TiV4Mo (Cmmm) by r2SCAN+SOC (remark: doubtful: it includes the strain energy of another functional's geometry) → ΔH_mix relative to V₅Mo (Cmmm) and Ti₅Mo (Cmmm) 19.68 meV/atom
tetragonal NbW₅Mo₄ (P4/mmm), (101) facet, 12.4-Å-thick slab by GGA-PBEsol → E_vac − E_F 4.06 eV
tetragonal BaCu₂GaS₄ (I-42m), (100) facet, 6.3-Å-thick slab by GGA-PBEsol → surface energy σ 0.32 J/m^2
tetragonal Mg₂NbPd₃ (P4/mmm), (110) facet, 8.2-Å-thick slab by r²SCAN → surface energy σ 1.55 J/m^2